First-principles data

v2-sregTM predicts that a slab cut parallel to the (10-10) plane of PdCrP (about 11 Å thick, with W for the outermost Cr) has a work function φ of 4.61 eV.